We ran LDA+U on a (11-20) surface slab of VGaO2 (about 8 Å thick (on the ordered crystal's own axes), with In for the outermost Ga) (remark: doubtful) and found that its spin polarisation in the vicinity of the Fermi level is -37.16 % and its largest atomic spin magnetic moment is 1.538 Bohr magnetons.
We ran r²SCAN on a neutral hydrogen interstitial (H_i) in tetragonal ordered Ga0.5Al0.5N (space group P4/nmm) (32-atom cell, from the pure elements) and found that its E_f is 3.49 eV.